First-principles data

With r2SCAN+rVV10, we obtain for the band of the antisymmetric Si-C stretch of C bonded to four Si (mixed with the rock of SiH2 bonded to C and Cl; the higher in wavenumber of 2 such; one mode per cell) at the reacting site after the step SiH2Cl2(g) → SiH2Cl* + Cl* (at the two atoms of one dimer (bare Si and bare C)) on (2×1) Si(001) with H termination everywhere else (supercell cross-section 2.4 nm²) (remark: not checked against measurements; the product may have lower forms) an out-of-plane IR intensity per cell of 0.1 km/mol.

With GGA-PBEsol, we obtain for the band of the bend of OH bonded to two Hf (mixed with the motion of the slab's own bonds; the 5th highest in wavenumber of 5 such; one mode per cell) at the reacting site before the step O-H* + RuCp2 → O-Ru(C5H5)* + CpH on hydroxylated monoclinic HfO2(-111), with 2.3 terminal OH and 2.3 bridging OH per nm² (1.3 nm² cell) (remark: not checked against measurements; rough, from few k-points) an in-plane infrared intensity Ix + Iy per cell of 85 km/mol.

With r2SCAN+rVV10, we obtain for the band of the Al-Si stretch of Si bonded to Al and three C (mixed with the motion of the slab's own bonds; one mode per cell) at the reacting site after the step SiMe3(NMe2) → SiMe3* + NMe2* on bare Al(111) (1.1 nm² cell) (remark: not checked against measurements; the product may have lower forms) an out-of-plane IR intensity per cell of 4.8 km/mol.

Calculations on the band of the umbrella of CH3 bonded to N (one mode per cell) at the reacting site before the step O-Hf(C5H5)(NMe2)(OH)* + H2O → O-Hf(C5H5)(OH)2* + HNMe2 (earlier: HfCp(NMe2)3 binds at O-H and loses NMe2 as HNMe2, then H2O replaces the grafted group's NMe2 with OH, releasing HNMe2) on α-cristobalite SiO2(101) slab bearing 4.9 single silanols (≡Si-OH) per square nanometer of surface (supercell cross-section 1.6 nm²) with r2SCAN+rVV10 (remark: not checked against measurements) yield an out-of-plane IR intensity per cell of 0.0 km/mol.

Calculations on the band of the antisymmetric Si-N stretch of NH bonded to two Si (mixed with the Si-O stretch of OH bonded to Si; one mode per cell) at the reacting site before the step O-H* + HfCl4 → O-HfCl3* + HCl on β-Si3N4(0001) with 6.0 OH and 6.0 NH per nm² (1.5 nm² cell) with rev-vdW-DF2 (remark: not checked against measurements) yield an out-of-plane IR intensity per cell of 18 km/mol.

Calculations on the band of the bend of CH bonded to two C, Mo and Pt (mixed with the rock of CH3 bonded to C; bend of CH bonded to two C and three Mo; one mode per cell) at the reacting site after the step Pt(MeCp)Me3 → Pt(MeCp)Me2* + Me* on clean Mo(110) (supercell cross-section 1.1 nm²) with rev-vdW-DF2 (remark: not checked against measurements; other bonds also changed, which the equation doesn't show; the product may have lower forms) yield an out-of-plane IR intensity per cell of 2.6 km/mol.

With GGA-PBEsol, we obtain for the band of the rock of CH3 bonded to N (the 2nd highest in wavenumber of 3 such; 3 modes per cell) at the reacting site after the step N-H* + Hf(NMe2)4 → N-Hf(NMe2)3* + HNMe2 on AlN(10-10) with all Al on-top sites singly occupied by NH2 and all N on-top sites by H (supercell cross-section 0.9 nm²) (remark: not checked against measurements; the product may have lower forms) an out-of-plane IR intensity per cell of 6.8 km/mol.

Calculations on the band of the bend of OH bonded to three Al (the higher in wavenumber of 2 such; one mode per cell) at the reacting site after the step O-SiMe3* + Al2Me6 → O-Al2Me5* + SiMe4 (earlier: SiMe3(NMe2) binds at O-H and loses NMe2 as HNMe2) on hydroxylated α-Al2O3(0001) surface with 15.3 bridging OH groups per nm² (supercell cross-section 1.4 nm²) with rev-vdW-DF2 (remark: not checked against measurements; the product may have lower forms) yield an out-of-plane IR intensity per cell of 23 km/mol.

Calculations on the band of the bend of OH bonded to two Zn (mixed with the bend of OH bonded to Ga; the higher in wavenumber of 2 such; one mode per cell) at the reacting site before the step O-H* + O-SiH3* → (O)2SiH2* + H2 (earlier: SiH3(NiPr2) binds at O-H and loses NiPr2 as HNiPr2) on amorphous InGaZnO4 with 6.9 OH per nm² (1.2 nm² cell) with GGA-PBEsol (remark: not checked against measurements; one small patch, and a learned potential made the glass) yield an out-of-plane IR intensity per cell of 0.8 km/mol.

Calculations on the band of the umbrella of CH3 bonded to N (mixed with the antisymmetric deformation of CH3 bonded to Si; 2 modes per cell) at the reacting site after the step SiMe3(NMe2) → SiMe3* + NMe2* on adsorbate-free GaAs(110) (supercell cross-section 1.4 nm²) with rev-vdW-DF2 (remark: not checked against measurements; the product may have lower forms) yield an out-of-plane IR intensity per cell of 1.8 km/mol.

With rev-vdW-DF2, we obtain for the band of the bend of CH bonded to two C and Ru (the 3rd highest in wavenumber of 7 such; 2 modes per cell) at the reacting site after the step RuCp2 → Ru(C5H5)* + C5H5* on Ru(0001), with a quarter layer of O in hcp hollows (2×2) (1.0 nm² cell) (remark: not checked against measurements; another conformer than in r2SCAN+rVV10; the product may have lower forms) an out-of-plane IR intensity per cell of 0.0 km/mol.

With r2SCAN+rVV10, we obtain for the band of the bend of CH bonded to two C and Ru (mixed with the C-C stretch of CH bonded to two C and Ru; the 4th highest in wavenumber of 6 such; 6 modes per cell) at the reacting site after the step Ru(EtCp)2 → C14H17Ru* + H* (Ru(EtCp)2 dissociates at a C-H bond of an ethyl's CH3) on Ir(111) with 0.25 ML of O in fcc hollows, (2×2) (supercell cross-section 1.0 nm²) (remark: not checked against measurements; the product may have lower forms) an out-of-plane IR intensity per cell of 2.9 km/mol.

With rev-vdW-DF2, we obtain for the band of the bend of CH bonded to two C and Co (mixed with the bend of CH bonded to two C; the highest in wavenumber of 3 such; 2 modes per cell) at the reacting site after the step aniline → NHPh* + H* (aniline dissociates at a bond to H) on clean Co(0001) (supercell cross-section 0.8 nm²) (remark: not checked against measurements; the product may have lower forms) an out-of-plane IR intensity per cell of 0.2 km/mol.